Calculated properties

r²SCAN+rVV10 predicts that Fr2AgAlCl6 (Fm-3m) has a position of the highest-frequency peak in the chlorine NQR spectrum of 13.8 MHz.
r2SCAN meta-GGA predicts that Ra2MgMoO6 (Fm-3m) has a position of the highest-frequency peak in the oxygen NQR spectrum of 0.379 MHz.
r²SCAN+rVV10 predicts that Cs2AgErCl6 (Fm-3m) has a position of the highest-frequency peak in the chlorine NQR spectrum of 5.70 MHz.
r²SCAN+rVV10 gives Rb2AgIrCl6 (Fm-3m) a position of the highest-frequency peak in the chlorine NQR spectrum of 21.5 MHz.
r2SCAN meta-GGA gives double perovskite Ba2TmSbO6 a position of the highest-frequency peak in the oxygen NQR spectrum of 1.26 MHz.
r²SCAN+rVV10 gives Cs2AgYI6 (Fm-3m) a position of the highest-frequency peak in the iodine NQR spectrum of 109 MHz.
r²SCAN+U predicts that Ba2CoPaO6 (Fm-3m) has a position of the highest-frequency peak in the oxygen NQR spectrum of 0.946 MHz.
r2SCAN meta-GGA predicts that Ca2MgGaN (P4/mmm) has a position of the highest-frequency peak in the nitrogen NQR spectrum of 0.926 MHz.